[rev-vdW-DF2] (101)-oriented alpha-cristobalite SiO2 with 4.9 Q3 Si-OH surface sites per nm², band of the torsion of OH bonded to Zr (one mode per cell) at the reacting site before the step Zr-O-H* + HfCl4 → Zr-O-HfCl3* + HCl (earlier: ZrCl4 binds at O-H and loses Cl as HCl, then H2O replaces the grafted group's Cl with OH, releasing HCl (three times)), in-plane cell area of 1.6 nm² (remark: such values missed their lab check in r2SCAN+rVV10; less sure, as it couples to atoms that were held): harmonic normal-mode frequency = 410 cm⁻¹